Computed values

Task: estimate the r2SCAN result for Na$_{2}$LiRhH$_{6}$ (P$\bar{3}$m1, No. 164) (+1.6% biaxial strain in the (0001) plane) (remark: without LO-TO splitting).
Answer: highest phonon wavenumber at q = 0 (without LO–TO splitting) 1913 1/cm

Q: What does HSE06 give for PdTe$_{2}$ (Pnnm, No. 58) (on the lattice of NiTe2)?
A: The density of electronic states g(E) within roughly 0.2 eV on either side of the Fermi level is 0.367 states/eV per atom.

Q: What does PBEsol give for CuHg$_{2}$AlS$_{4}$ (I$\bar{4}$, No. 82) (remark: doubtful: the gap is so narrow that the bands may be inverted)?
A: The electron effective mass is 0.05 m_0.

Q: What does LDA give for Mg$_{3}$Y$_{2}$Hf (P4/mmm, No. 123)?
A: The density of electronic states g(E) within roughly 0.2 eV on either side of the Fermi level is 1.114 states/eV per atom.

Task: estimate the HSE06 result for Ta2Mo2CN (P-3m1).
Answer: compression modulus 287 GPa

Task: estimate the PBEsol result for Ba3ZnN2O (P4/mmm).
Answer: E$_{f}$ -1.14 eV atom⁻¹

Q: What does PBEsol give for ordered Sn$_{0.5}$Ge$_{0.5}$S$_{0.75}$Se$_{0.25}$ (Cm, No. 8) (+2% biaxial strain in the (001) plane, other dimensions held)?
A: The E(ε) − E(0) is 6.189 meV per atom and the mean biaxial stress (tension positive) is 2.066 GPa.

Q: What does r2SCAN give for BaSrPt (I4mm, No. 107) (on the lattice of BaSrCu) (remark: doubtful: two programs disagree under PBEsol)?
A: The intraband plasma frequency ω$_{p}$ (isotropic average) is 2.180 eV, the basal-plane Drude plasma energy ħω_p is 2.039 eV, the direction-averaged ρλ is 41.54 10⁻¹⁶ Ω m², the in-plane ρλ product is 41.65 10⁻¹⁶ Ω m² and the product of resistivity and electron mean free path along the c direction is 41.32 10⁻¹⁶ Ω m².

Q: What does LDA give for Ba$_{2}$GaSbO$_{6}$ (Fm$\bar{3}$m, No. 225) (remark: doubtful)?
A: The hole effective mass m$_{h}$* harmonically averaged over directions is 0.984 m_0.

Task: estimate the PBEsol result for Ge$_{3}$Sn$_{6}$C (R3m, No. 160) (at 6 GPa).
Answer: density of electronic states g(E) within roughly 0.2 eV on either side of the Fermi level 0.154 states/eV per atom

Task: estimate the r2SCAN result for Mg$_{4}$SrEr (I$\bar{4}$m2, No. 119).
Answer: calculated E$_{gap}$ 0.00 eV

Q: What does PET-OMat-S (machine-learned potential) give for YSc2AlN4 (R-3m) (+1.6% biaxial strain in the (10-10) plane) (remark: without LO-TO splitting)?
A: The highest phonon wavenumber at q = 0 (without LO–TO splitting) is 635 1/cm.